rev-vdW-DF2 predicts that the dissociative step HfH → Hf + H with all species adsorbed on Hf/N-terminated HfN(100) (remark: this method puts whole depositions too far uphill; the program warned about an electronic state) has a reaction energy (each species adsorbed separately) of 0.68 eV. rev-vdW-DF2 predicts that CCHCHCHC(C)CC* dissociation into CCHCHCHCC* and C2* on Mo(321) (remark: not checked against measurements) has a reaction energy (each species adsorbed separately) of -0.79 eV. rev-vdW-DF2 gives *BBr3 → *BBr2 + *Br over W(110) (remark: not checked against measurements) a reaction energy (each species adsorbed separately) of -2.84 eV. optB88-vdW//rev-vdW-DF2 predicts that the reaction AlH(Cp)* → AlH* + (Cp)* on Al/Sc-terminated Al3Sc(111) (remark: this method puts whole depositions too far uphill) has a reaction energy (each species adsorbed separately) of -0.47 eV. r2SCAN+rVV10//rev-vdW-DF2 gives the reaction TiCpCl3* → TiCl3* + (Cp)* on Si-terminated C54-TiSi2(111) (remark: this method puts whole depositions too far uphill; the surface itself rearranges) a reaction energy (each species adsorbed separately) of 0.23 eV. RPBE//r2SCAN+rVV10 predicts that the reaction RuCp2 → C10H9Ru* + H* (by C-H scission, on the surface's metal atoms; RuCp2 = bis(cyclopentadienyl)ruthenium) on (2×2)-O/Ru(0001) with 1/4 ML of O at hcp sites (supercell area of 1.01 nm²) (remark: not checked against measurements) has a reaction energy (from the separated reactants to the adsorbed products, with the surface annealed) of 0.88 eV. rev-vdW-DF2 predicts that the reaction Al(EtCp)Cl2* → Al(EtCp)Cl* + Cl* on Al/Ir-terminated IrAl(110) (remark: this method puts whole depositions too far uphill) has a reaction energy (each species adsorbed separately) of 0.04 eV. r2SCAN+rVV10//rev-vdW-DF2 gives Ta(NH)Cl2* → Ta(HCl)NCl* on the N-terminated ε-TaN(10-11) surface (remark: this method puts whole depositions too far uphill) a reaction energy (each species adsorbed separately) of 2.54 eV. RPBE//rev-vdW-DF2 predicts that the reaction HBr* → Br* + H* on Si-terminated ZrSi2(021) (axes c < a < b) (remark: not checked against measurements) has a reaction energy (each species adsorbed separately) of -1.89 eV. rev-vdW-DF2 gives the elementary step CH3CHC* → CH2CHC* + H* on β-Mo2N(001) (Mo/N termination) (remark: not checked against measurements; the program warned about an electronic state) a reaction energy (each species adsorbed separately) of -0.08 eV. r2SCAN+rVV10 gives the reaction O-H* + MoO2Cl2 → O-MoO2Cl* + HCl at a full inhibitor layer of butylphosphonic acid (bound by BuPO3H2 + OH* → PC4H10O3* + H2O; 3.4 per nm²) on non-crystalline TiO2 with 4.1 surface OH groups per square nanometer (supercell area of 1.46 nm²) (remark: not checked against measurements; one patch of a glass that a learned potential made; the separated products may be too high) a reaction energy (from the separated reactants to the separated products) of 1.89 eV. RPBE//rev-vdW-DF2 predicts that the reaction C2H5* → CH3CH* + H* on Co/Si-terminated CoSi2(110) (remark: not checked against measurements) has a reaction energy (each species adsorbed separately) of 0.07 eV.